Cs5AgSeS2 [Cm] / PBEsol (remark: doubtful: it includes the strain energy of another functional's geometry) / E_f: -0.84 eV/atom
SnGeSi10 [Cm] / SCAN (remark: doubtful: it includes the strain energy of another functional's geometry) / E_f: 0.07 eV/atom
K2NaAlAs2 [Ibam] / PBEsol (remark: doubtful: it includes the strain energy of another functional's geometry) / E_f: -0.56 eV/atom
Cu2ZnGeSe4 [I-4] / MACE-MPA-0 (machine-learned potential) / E_f: -0.37 eV/atom